Crystal	Symmetry	Case	Theory	Result
Al6Y	No. 125	neutral Y self-interstitial (Y_i), 28-atom simulation cell	GAM	D(E) averaged from about 0.4 eV below to about 0.4 eV above EF 0.391 states/eV per atom
Mg2SrBaSi2	No. 99	neutral Si vacancy (V_Si) (site 2 of 2), 24-atom simulation cell	AM05	D(E) averaged from about 0.4 eV below to about 0.4 eV above EF 0.417 states/eV per atom
WTaN2	No. 156	-	r2SCAN+SOC	D(E) averaged from about 0.4 eV below to about 0.4 eV above EF 0.550 states/eV per atom
Al2PdTi3	No. 65	Pd-site Au (Au_Pd), site fraction 1/6	r2SCAN+SOC	D(E) averaged from about 0.4 eV below to about 0.4 eV above EF 0.924 states/eV per atom
VSi2	P3212	Pb substituting for V, 1 in 9	r2SCAN	D(E) averaged from about 0.4 eV below to about 0.4 eV above EF 0.416 states/eV per atom
Al2In3N3As2	No. 8	neutral F interstitial (F_i), 30-atom simulation cell	vdW-DF-cx	D(E) averaged from about 0.4 eV below to about 0.4 eV above EF 0.078 states/eV per atom
Nb2Cu3Al	P63/mmc	neutral Cu-on-Al antisite, 36-atom cell	PBEsol	D(E) averaged from about 0.4 eV below to about 0.4 eV above EF 1.097 states/eV per atom
RhCaGe2	No. 12	-	r2SCAN+D3(BJ)-ATM+SOC	D(E) averaged from about 0.4 eV below to about 0.4 eV above EF 0.472 states/eV per atom
Ga3FeMg2	No. 194	neutral Ga-on-Fe antisite (Ga_Fe), 36-atom simulation cell	r2SCAN	D(E) averaged from about 0.4 eV below to about 0.4 eV above EF 0.345 states/eV per atom; spin polarization around the Fermi energy -31.65 %; net spin magnetisation per cell 9.444 μ_B; largest on-site spin moment 2.331 μ_B
Y3SeS2	P-3m1	La substituting for Y (next to 6 S), 1 in 12	PBEsol	D(E) averaged from about 0.4 eV below to about 0.4 eV above EF 0.474 states/eV per atom
HfZr3Se6	R3	-	SG4	D(E) averaged from about 0.4 eV below to about 0.4 eV above EF 0.487 states/eV per atom
AgCu2SnSe4	I-42m	neutral Sn vacancy, 32-atom cell	r2SCAN+rVV10	D(E) averaged from about 0.4 eV below to about 0.4 eV above EF 0.620 states/eV per atom
TiV2Pt9	P4/mmm	Sn substituting for V, 1 in 8	r2SCAN	D(E) averaged from about 0.4 eV below to about 0.4 eV above EF 0.677 states/eV per atom; spin polarization around the Fermi energy 47.86 %; net spin magnetisation per cell 10.51 μ_B; largest on-site spin moment 1.896 μ_B
NiPt3Se8	No. 166	-	GFN1-xTB (tight binding)	D(E) averaged from about 0.4 eV below to about 0.4 eV above EF 0.515 states/eV per atom
Al3Co3Si4	No. 229	Al-site Zn (Zn_Al), site fraction 1/12	r2SCAN	D(E) averaged from about 0.4 eV below to about 0.4 eV above EF 0.275 states/eV per atom
Co4ZrMg	No. 216	Mg-site Sn (Sn_Mg), site fraction 1/4	PBEsol	D(E) averaged from about 0.4 eV below to about 0.4 eV above EF 1.248 states/eV per atom; spin polarization around the Fermi energy -40.54 %; net spin magnetisation per cell 11.85 μ_B; largest on-site spin moment 0.863 μ_B